Computed values

formula	case	functional	remark	result
I adsorbed on clean Ru(0001), coverage 11.9 nm⁻²	reaction I(g) → I(surface), simulation cell with a 0.76 nm² cross-section parallel to the surface	r2SCAN+rVV10	this method missed its lab check; a rebuilt layer, which a real surface needn't reach	mean reaction energy (from zero up to this coverage) -2.32 eV
F-covered Si(111) at 19.5 F atoms/nm², starting from the clean (2×2) reconstruction with adatoms and rest atoms	reaction F(g) → F(surface), simulation cell with a 1.53 nm² cross-section parallel to the surface	rev-vdW-DF2//r2SCAN+rVV10	r2SCAN+rVV10 missed its lab check on metals; a rebuilt layer, which a real surface needn't reach	mean reaction energy (from zero up to this coverage) -5.34 eV
germanium (100)-(2×1) whose dimers each hold one OH and one hydrogen, all OH on the same side of the row, after 1.6 OH per nm² are replaced by chlorine	reaction OH(surface) + HCl(g) → Cl(surface) + H2O(g), simulation cell with a 1.28 nm² cross-section parallel to the surface	r2SCAN+rVV10	this method missed its lab check on metals	mean reaction energy (from zero up to this coverage) -0.61 eV; mean reaction energy (from 0.8 per nm² up to this coverage) -0.61 eV
H adsorbed on clean Rh(100), coverage 27.9 nm⁻²	reaction 1/2 H2(g) → H(surface), simulation cell with a 1.15 nm² cross-section parallel to the surface	rev-vdW-DF2//r2SCAN+rVV10	r2SCAN+rVV10 missed its lab check; r2SCAN+rVV10's magnetism here may be an artefact	mean reaction energy (from zero up to this coverage) -0.36 eV; mean reaction energy (from 20.9 per nm² up to this coverage) -0.13 eV
hexagonal 4H-SiC(11-20), initially bare, with Br adsorbed at 1.9 per nm²	reaction 1/2 Br2(g) → Br(surface), simulation cell with a 1.07 nm² cross-section parallel to the surface	RPBE//r2SCAN+rVV10	r2SCAN+rVV10 missed its lab check on metals	mean reaction energy (from zero up to this coverage) -1.37 eV
initially bare Ag(111), after adsorbing 13.9 Br per nm²	reaction Br(g) → Br(surface), 0.86 nm² cell	rev-vdW-DF2//r2SCAN+rVV10	r2SCAN+rVV10 missed its lab check; a rebuilt layer, which a real surface needn't reach	mean reaction energy (from zero up to this coverage) -2.33 eV
F adsorbed on clean Ir(100), coverage 13.6 nm⁻²	reaction F(g) → F(surface), simulation cell with a 1.18 nm² cross-section parallel to the surface	RPBE//r2SCAN+rVV10	r2SCAN+rVV10 missed its lab check	mean reaction energy (from zero up to this coverage) -3.15 eV